First-principles data

Compound	System	Method	Remark	Position of the band's lowest-lying mode in the harmonic approximation [cm^-1]	Harmonic frequency ω of the band's highest-frequency mode [cm^-1]
amorphous SiO2 slab bearing 4.1 OH per square nanometer of surface	band of the symmetric C-H stretch of CH3 bonded to Si (3 modes per cell) at the reacting site after the step O-H* + SiMe3(OEt) → O-SiMe3* + EtOH, 1.5 nm² per periodic cell	r²SCAN+rVV10	such values missed their lab check in r2SCAN+rVV10; one small patch, and a learned potential made the glass; the product may have lower forms	3012	3018